DD-PBE0 on HSE06 geometries run on monoclinic HfO₂, Cuᵢ–Mg_Hf complex, charge +2, spin 1/2, about C1 symmetry, nucleus: Hf with 7 O at 2.03 to 2.26 Å, 2.12 Å from the atom with the most spin finished: spin density integrated over the atom's Voronoi cell = -0.013 electrons
hybrid DFT (HSE06) run on HfSiO₄ in I4₁/amd, Ti_Hf–Si_Hf complex, charge -1, spin 1/2, about Cs symmetry, nucleus: Hf with 8 O at 2.13 to 2.33 Å, 3.47 Å from the atom with the most spin finished: spin density integrated over the atom's Voronoi cell = 0.003 electrons, atomic d spin population ρ_d (PAW sphere) = 0.002 electrons
DD-PBE0 on HSE06 geometries run on beta-Ga₂O₃, Hᵢ–Li_Ga complex, charge 0, spin 1/2, on the Ga site with 4 O at a mean 1.84 Å, about C1 symmetry, nucleus: Ga with 4 O at 1.83 to 1.86 Å, 3.28 Å from the atom with the most spin finished: spin density integrated over the atom's Voronoi cell = -0.002 electrons
DD-PBE0 on HSE06 geometries run on rutile SnO₂ in P4₂/mnm, Bi_Sn center, charge 0, spin 1/2, about D2h symmetry, nucleus: Sn with 6 O at 2.04 to 2.08 Å, 3.78 Å from the atom with the most spin, mean of 4 alike finished: spin density integrated over the atom's Voronoi cell = 0.003 electrons
r²SCAN on HSE06 geometries run on 4H-SiC, Fᵢ–Ti_Si complex, 4H polytype, charge 0, spin 1/2, on the quasi-cubic site of Si, about Cs symmetry, nucleus: C with 4 Si at 1.86 to 1.89 Å, 3.86 Å from the atom with the most spin, mean of 2 alike (remark: this charge is never the stable one) finished: spin density integrated over the atom's Voronoi cell = 0.009 electrons
PBEsol on HSE06 geometries run on Si, Coᵢ–In_Si complex, charge 0, spin 1, about C3v symmetry, nucleus: Si with 4 Si at 2.35 to 2.36 Å, 4.52 Å from the atom with the most spin, mean of 3 alike finished: spin density integrated over the atom's Voronoi cell = 0.007 electrons
hybrid DFT (HSE06) run on monoclinic ZrO2 in P21/c, La on Zr's site next to Ti on Zr's site, charge -2, spin 1/2, about C1 symmetry, nucleus: Ti with 7 O at 1.92 to 2.66 Å, part of the defect and with the most spin finished: spin density integrated over the atom's Voronoi cell = 0.896 electrons, s-projected spin magnetization within the atom's PAW sphere = 0.005 electrons, spin-up minus spin-down p occupation in the atom's PAW sphere = 0.007 electrons, atomic d spin population ρ_d (PAW sphere) = 0.864 electrons
DD-PBE0 on HSE06 geometries run on wurtzite AlN in P63mc, Hf on Al's site next to Hf on Al's site, charge +1, spin 1/2, about Cs symmetry, nucleus: Hf with 4 N at 2.03 to 2.08 Å, part of the defect and with the most spin, mean of 2 alike finished: spin density integrated over the atom's Voronoi cell = 0.274 electrons
DD-PBE0 on HSE06 geometries run on Ge, Cr_Ge center, at the measured lattice, charge -1, spin 3/2, about C3v symmetry, nucleus: Ge with 4 Ge at 2.45 to 2.46 Å, 3.97 Å from the atom with the most spin, mean of 6 alike (remark: may be spin-contaminated; sensitive to the k-mesh) finished: spin density integrated over the atom's Voronoi cell = -0.011 electrons
hybrid DFT (HSE06) run on α-quartz SiO₂, Naᵢ–S_O complex, charge 0, spin 1/2, about C1 symmetry, nucleus: Si with 4 O at 1.59 to 1.62 Å, 3.14 Å from the atom with the most spin finished: spin density integrated over the atom's Voronoi cell = 0.012 electrons, s-projected spin magnetization within the atom's PAW sphere = 0.005 electrons, spin-up minus spin-down p occupation in the atom's PAW sphere = 0.006 electrons, atomic d spin population ρ_d (PAW sphere) = 0.002 electrons
PBEsol on HSE06 geometries run on GaP, Hf_Ga center, charge -1, spin 1, about C3v symmetry, nucleus: Ga with 4 P at 2.34 to 2.37 Å, 3.91 Å from the atom with the most spin, mean of 3 alike finished: spin density integrated over the atom's Voronoi cell = 0.022 electrons
hybrid DFT (HSE06) run on HfZrO4 in Pc, N on O's site next to Y on Hf's site, polar orthorhombic phase, Hf and Zr in alternate (001) planes, charge +3, spin 1/2, on the O site with 2 Hf and 1 Zr at a mean 2.11 Å, about C1 symmetry, nucleus: Y with 7 O at 2.09 to 2.77 Å and 1 N at 2.34 Å, part of the defect, 2.34 Å from the atom with the most spin finished: spin density integrated over the atom's Voronoi cell = 0.020 electrons, s-projected spin magnetization within the atom's PAW sphere = 0.001 electrons, spin-up minus spin-down p occupation in the atom's PAW sphere = 0.013 electrons, atomic d spin population ρ_d (PAW sphere) = 0.021 electrons, atomic f spin population ρ_f (PAW sphere) = 0.005 electrons
hybrid DFT (HSE06) run on zinc-blende SiGe in F-43m, Cd on Si's site, an ordered alloy, charge 0, spin 1, about C3v symmetry, nucleus: Ge with 3 Si at 2.37 Å and 1 Cd at 2.50 Å, 4.21 Å from the atom with the most spin (remark: the ground state is unsure; probably depends on the cell's size) finished: spin density integrated over the atom's Voronoi cell = 0.008 electrons, s-projected spin magnetization within the atom's PAW sphere = -0.002 electrons, spin-up minus spin-down p occupation in the atom's PAW sphere = 0.003 electrons, atomic d spin population ρ_d (PAW sphere) = 0.004 electrons
PBEsol on HSE06 geometries run on A-La₂O₃, Oᵢ–Ge_La complex, charge +2, spin 1/2, about C1 symmetry, nucleus: La with 8 O at 2.31 to 3.20 Å, 2.58 Å from the atom with the most spin finished: spin density integrated over the atom's Voronoi cell = -0.002 electrons
DD-PBE0 on HSE06 geometries run on GaN, Co_Ga center, charge +1, spin 5/2, about C3v symmetry, nucleus: Co with 4 N at 1.90 to 1.91 Å, part of the defect and with the most spin finished: spin density integrated over the atom's Voronoi cell = 3.101 electrons